Simulation summary

| crystal | symmetry | system | theory | remark | result |
|---|---|---|---|---|---|
| bilayer of WSSe (Se-W-S from the bottom) on MoSSe (S-Mo-Se from the bottom) in AbA AbA stacking | - | sites lettered from the bottom, anions in capitals, strained to a common lattice | LDA | not checked against measurements | energy relative to AbA BcB stacking 62.10 meV per unit cell; interlayer spacing between the facing atomic planes 3.823 Å; electrostatic potential step (vacuum above minus below) 36.2 mV |
| ruthenium | P63/mmc | interstitial Cl, most stable site, Cl next to 6 Ru, Cl taken from HCl with release of H2 | r2SCAN | not checked against measurements; the small cell strains the interstitial, raising its energy | solution energy (without zero-point energy) 7.78 eV; solution energy (with zero-point energy) 7.81 eV |
| a-In-Zn-O (cation ratio In:Zn = 1:5) | - | Zn atom (bonded to 3 O; to 4 O without the defect; 3.21 Å from the defect) at interstitial H (charge -1; as a hydroxyl; nearest metals Zn at 2.4 Å, Zn at 2.5 Å, Zn at 2.5 Å, Zn at 2.6 Å and Zn at 2.7 Å) | HSE06 on r²SCAN geometries | such values missed their lab check; a learned potential made the glass; metals trap two of the electrons, and in HSE06 such forms are almost never as stable as charge +1; includes a lasting rearrangement of the glass | quadrupole coupling C_Q of ⁶⁷Zn 9.1 MHz |
| bare W(110) surface | - | tetrakis(dimethylamido)hafnium adsorbed on a full inhibitor layer of thiophene (bound by thiophene → C4H4S*; 2.7 per nm²), 1.48 nm² cell | optB88-vdW//r²SCAN+rVV10 | not checked against measurements | molecular adsorption energy (negative if bound) -1.14 eV |
| carbon adatom layer on the aluminum-terminated (001) surface of θ-CuAl2 | - | 1.46 nm² cell | rev-vdW-DF2 | not checked against measurements; lies above a mixture of thinner and denser layers in rev-vdW-DF2 | mean formation energy per adsorbate (2.7 per nm², against CH4(g) and H2(g)) 2.04 eV |
| nitrogen-on-oxygen substitutional defect in InGaZnO4 (amorphous) | - | charge 0, with N bonded to Ga at 1.89 Å, Zn at 1.95 Å, Zn at 1.95 Å | r2SCAN | a learned potential made the glass | Bader charge of that N -1.11 e |
| aqueous conversion of [Cd(C2H6O7P2)(H2O)4] (octahedral, singlet, ligand bound by 2 phosphoryl O, protonated at alcohol O and phosphoryl O ×2) to [Cd(C2H6O7P2)(H2O)3] (trigonal bipyramidal, singlet, ligand bound by 2 phosphoryl O, protonated at alcohol O and phosphoryl O ×2) | - | balanced by liquid water; ligand, in any protonation state: 1-hydroxyethane-1,1-diphosphonate | r²SCAN-D4/SMD//B3LYP-D4 with no outer waters | not checked against measurements | standard Gibbs energy change at 25 °C 12.0 kJ/mol |
| gas-phase reaction AlMe2(NEt2) → AlMe2(NHEt) + C2H4 | - | - | CCSD(T)//PBE0-D3(BJ) | not checked against measurements | reaction enthalpy at 298 K 68.0 kJ/mol |
| product complex of the gas-phase ligand exchange Rh(acac)3 + BH3 → RhH(acac)2 + BH2OC(CH3)(CHC(CH3)(O)) | - | singlet; acac: acetylacetonate | PW6B95-D3(BJ)//ωB97X-D3(BJ) | not checked against measurements | enthalpy at 298 K relative to the separated reactants -165.5 kJ/mol |
| amorphous AlF3 (a-AlF3) | - | reaction Al* + F* + SiBr4(g) → AlBr* + SiFBr3(g) at a top Al atom (originally bonded to 5 F), 1.39 nm² cell | ωB97M-V//r²SCAN+rVV10 | not checked against measurements; one site of one small amorphous model | reaction energy of the ligand's uptake -0.21 eV |
| Si-doped GaAs (F-43m, 6.25% of Ga sites substituted, 1.4×10²¹ cm⁻³) | - | periodic array of neutral dopants, at the undoped r2SCAN lattice, no spin-orbit coupling | r2SCAN | not checked against measurements | band velocity relative to the undoped band's (corrected for the array's band folding, at the Fermi surface) 0.99; spectral weight kept by the unfolded band (at the Fermi surface) 92 %; share of the band on Si (at the Fermi surface) 6.8 %; share of the band on the replaced atom before doping (at the Fermi surface) 3.9 % |
| SiO2 on Si3N4 (model 2) | - | Si atom (bonded to 3 N at 1.87 to 1.97 Å; 0.0 Å from the defect's centre; 2.3 Å into the amorphous Si3N4 from the interface) at a Si dangling bond (backed by three N) (charge -1; 2.3 Å into the amorphous Si3N4 from the interface) in a stack | HSE06 | one small model of the interface | intrinsic-atomic-orbital (IAO) charge of Si (ground state) 0.57 e |
| clean Ru(0001) vs. SiOCH modelled as methylated a-SiO2 with 2.8 Si-CH3/nm² and 1.4 OH/nm² | - | initial uptake of tricarbonyl(trimethylenemethane)ruthenium after the inhibitor 3-hexyne (100 Pa; a layer with a one-molecule gap in each cell wherever it stays), precursor at 10 Pa | transition-state theory on optB88-vdW//r²SCAN+rVV10 (no better than guessing on published processes) | r2SCAN+rVV10 missed its lab check on sticking probabilities; first steps on ideal surfaces, not a film's selectivity; one patch of a glass that a learned potential made; the limits are for a further step that takes 1 s or no time; the slab may have a lower form; this approach missed its lab check on selectivity; uptake on Ru(0001) is rough; uptake on SiOCH may be too low | lower limit of log10 of the uptake rate on Ru(0001) over that on SiOCH (250 °C) -5.7; lower limit of log10 of the uptake rate on Ru(0001) over that on SiOCH (350 °C) -4.9; upper limit of log10 of the uptake rate on Ru(0001) over that on SiOCH (250 °C) -4.1; upper limit of log10 of the uptake rate on Ru(0001) over that on SiOCH (350 °C) -1.4 |
| bimolecular gas-phase exchange MoO2I2 + Al(CH3)2Cl → MoO2ClI + Al(CH3)2I | - | - | ωB97X-D3(BJ) | - | reaction entropy at 298 K and 1 bar 7.3 J/(mol K); zero-point contribution to the reaction enthalpy 0.3 kJ/mol |
| gaseous Mo(iPr)F5 | - | name: pentafluoro(isopropyl)molybdenum | ωB97M-V//ωB97X-D3(BJ) | - | Mo 4d share of the extra electron's orbital in the relaxed anion 70 %; F 2p share of the extra electron's orbital in the relaxed anion 23 %; share of the extra electron's orbital in the relaxed anion that lies outside the free atoms' occupied shells 5 %; root-mean-square radius of the extra electron's orbital in the relaxed anion 1.3 Å |
| amorphous indium gallium zinc oxide with an atomic ratio of In:Ga:Zn = 4:1:1 | - | O atom (bonded to 3 In and 1 Zn; 3.80 Å from the defect) at an O vacancy holding one H (charge +1; as H on metal; the missing O was bonded to 3 In and 1 Zn; nearest metals Zn at 1.9 Å, In at 2.1 Å, In at 2.2 Å, In at 2.4 Å and In at 3.6 Å) | r2SCAN | not checked against measurements; a learned potential made the glass; without the cell's charged background, about 0.2 eV higher per unit of positive charge; with the core hole its sign may differ | initial-state O 1s binding-energy shift (relative to its element's mean in the defect-free film) 0.33 eV; initial-state O 1s binding-energy shift (relative to the same atom without the defect) -0.10 eV |
| H-atom loss from the weakly bound gas-phase complex CHCl2I⁻ to give CCl2I⁻ | - | - | ωB97M-V//ωB97X-D3(BJ) | not checked against measurements | dissociation energy at 0 K 3.30 eV |
| F substituting for O at the 180° domain wall on (100) in ferroelectric orthorhombic (Pca2_1) Hf0.5Zr0.5O2 | - | with the tetragonal pattern reversed and the polar layers in register, cations ordered in planes that alternate along c, charge +1, defect at (0.25, 0.75, 0.25) of the non-polar parent's cell, 3-fold O site, one defect per 51 Å² of wall | HSE06 on r²SCAN+rVV10 geometries | not checked against measurements; uncorrected for its images' field, which can attract the wall | binding energy to the wall (positive if they attract) 0.320 eV; size of its energy difference between the two domains 0.006 eV |
| reaction SiOCH(CH3)2* → CH3CH(CH3)O* + Si* on Si-terminated C49-TiSi2(021) (axes a < c < b) | - | - | optB88-vdW//rev-vdW-DF2 | not checked against measurements | reaction energy (each species adsorbed separately) -0.33 eV |
| amorphous indium gallium zinc oxide with an atomic ratio of In:Ga:Zn = 4:2:3 | - | O atom (bonded to 3 In and 1 Zn at 2.03 to 2.31 Å), defect-free, quenched sample 1 | r²SCAN with semicore states | such values missed their lab check; a learned potential made the glass | quadrupole coupling C_Q of ¹⁷O 2.70 MHz |
| Si-C bond-breaking step in wet etching of low-k SiCOH (modeled by the SiF3-CH3 cluster) by HF in water | - | 1 further explicit water, etchant at 1 mol/L, associative path | B3LYP-D4/C-PCM | this method missed its lab check | Gibbs energy rise at 25 °C (between the two points that set ωB97M-V's barrier) 160.8 kJ/mol |
| surface reaction Mo(NH2)F2(ads) → Mo(HF)(NH)F(ads) on Mo/N-terminated β-Mo2N(001) | - | - | harmonic transition-state theory on rev-vdW-DF2 | this method missed its lab check on barriers | log10 of the forward rate constant in s⁻¹ (200 °C) -2.0; log10 of the forward rate constant in s⁻¹ (300 °C) 0.7; log10 of the forward rate constant in s⁻¹ (400 °C) 2.6; log10 of the backward rate constant in s⁻¹ (300 °C) 10.8 |
| gaseous aluminium monochloride (AlCl) | - | Al atom (bonded to Cl), isolated molecule | HSE06 ΔSCF on r²SCAN+rVV10 geometries | its lab check passed, but lacked some of these elements; its calibration, in a metal, may not carry over | core-level Al 2p3/2 binding energy (from the vacuum level, calibrated to one measured line) 81.97 eV |
| rutile (titanium dioxide) | - | interstitial Co | r²SCAN with HSE06 band edges | a lower state may be missing; such peaks were too low in GaN | emission peak if radiative (hole capture at charge +2) 1.28 eV |